Simulation summary

Calculations on triclinic barium lutetium chromium oxide (BaLuCr₂O₆) in P1 with PBE+U yield a unit-cell parameter a of 5.515 Å, a cell parameter along the b axis of 5.550 Å and a lattice parameter c of 7.787 Å. With r²SCAN, we obtain for TlSe-type In₀.₅Ga₀.₅Se (ε_[110] = +1.6%, uniaxial) a mean atomic volume of 26 Å³ per atom. With HSE, we obtain for KNp2S6 in Immm a calculated Eg of 0.0 eV. With LDA, we obtain for hexagonal intermetallic PtAg₅ in P-62m a calculated Eg of 0.0 eV. Calculations on orthorhombic In₃AlAs₂Sb₂ in Amm2 with GGA-PBEsol yield a mean atomic volume of 30 Å³ per atom. With GGA-PBEsol, we obtain for tetragonal InAl₄Sb₄As in I-4 a transverse acoustic velocity vT in polycrystalline form of 2.515 km/s and a θD from elastic constants of 272.1 K. With GGA-PBEsol, we obtain for Nb2Ni in P4/nmm a mean density of states in a window of roughly ±0.2 eV centred on EF of 0.966 states/eV per atom. With GLLB-SC, we obtain for tetragonal magnesium lead phosphide (MgPbP₂) in I-42d (under uniaxial strain of +2.4% in the [001] direction, other dimensions fixed) a calculated Eg of 1.1 eV. Calculations on trigonal intermetallic Pt₂PdNi₃ in P3m1 with EAM (force field) yield a C44 of 52.93 GPa, a Poisson's ratio (Voigt–Reuss–Hill average) of 0.357, a longitudinal acoustic velocity (polycrystalline average) of 4.230 km/s, a transverse acoustic velocity vT in polycrystalline form of 1.997 km/s and a θD from elastic constants of 284.1 K. Calculations on monoclinic ferrocene (C₁₀H₁₀Fe) (under 3 GPa pressure) with rVV10 yield a lowest zone-center optical phonon frequency (negative if imaginary) of 65.74 1/cm. Calculations on Pb2Cd3SnS6 in P3m1 (on the lattice of Pb2Cd3SnSe6) with M11 (remark: doubtful: a control may not isolate what it is meant to, or may not be quite as described) yield a calculated Eg of 5.4 eV. Calculations on tetragonal ordered CdSe₀.₅Te₀.₅ in P-4m2 (ε_[100] = +2%, uniaxial) with r²SCAN yield a directionally averaged hole effective mass (harmonic mean) of 0.219 m_0, a total energy per atom referenced to zero strain of 1.456 meV atom⁻¹ and a uniaxial stress σ (positive in tension) of 0.818 GPa.